DFT results

Calculations on V₂SiO₅ [I4₁/amd, No. 141] ([001] axis strained by -4.5%, remaining dimensions unchanged) with HSE06 hybrid DFT yield a largest atomic spin magnetic moment of 1.877 μB.
Calculations on Cs₂PdTe₂ [Immm, No. 71] with HSE06 hybrid DFT yield a density of 5.333 g/cm³, a ⟨dNN⟩ of 3.142 Å, a cell length a of 4.097 Å, a b lattice parameter of 8.416 Å, a cell length c of 11.33 Å and a Te-site bond length averaged over the 2 nearest neighbours of 2.666 Å.
Calculations on Sb₃Te₂ [R-3m, No. 166] with PET-OMAD-S (machine-learned potential) (remark: doubtful: it relaxed to a cell whose proportions differ from the given one's by over 8%) yield an elastic constant C44 of 12.06 GPa, a ν_VRH of 0.369, a longitudinal sound velocity vl (polycrystalline) of 2.980 km/s, an aggregate shear-wave velocity VS of 1.359 km/s and a Debye temperature from elastic wave velocities of 146.3 K.
With SCAN, we obtain for LaIr5Al2 [I4/mmm] (on the lattice of LaPt5Al2) a density of states within about 0.2 eV of the Fermi energy of 0.689 states/eV per atom.